Cu3AgAl2 (C2/c) was studied in r2SCAN, where its CIELAB lightness L* equals 84, its color coordinate a* equals 0.00, its CIELAB b* (+ yellow, − blue) equals 1 and its metric chroma C*ab equals 1.

Within r2SCAN, Ta3V2Mo3 (Immm) is found to have a formation energy from the elements of -0.1 eV atom⁻¹.

K3YNp2S6 (C2/m) was studied in r2SCAN+rVV10, where its mean atomic volume equals 27 Å³/atom.

Within r2SCAN+rVV10, SnBi3 (Pmm2) is found to have a (ρλ)_max (worst transport axis) of 24.3 ×10⁻¹⁶ Ω m².

BaCu2Sn (R-3m) was studied in r2SCAN, where its width of the hyperbolic frequency range equals 0.00 eV and its average imaginary part of the interband relative permittivity (800–2500 nm) equals 18.

Ti9O17 (P-1) was studied in r2SCAN+U, where its mean Bader basin volume V_Bader of Ti equals 7.1 Å^3 and its mean Bader basin volume V_Bader of O equals 12.4 Å^3.

Ga2TeS2 (Cc) was studied in r2SCAN, where its gallium 4s occupation number per atom equals 1.0, its gallium 4s band centre (filled states only, valence band top at zero) equals -8.14 eV, its gallium 4p occupation number per atom equals 1.7, its tellurium 5s occupation number per atom equals 1.7, its tellurium 5s band centre (filled states only, valence band top at zero) equals -10.81 eV and its tellurium 5p occupation number per atom equals 4.3.

Zr4RhPt (I422) was studied in r2SCAN, where its mean atomic volume equals 20 Å³/atom.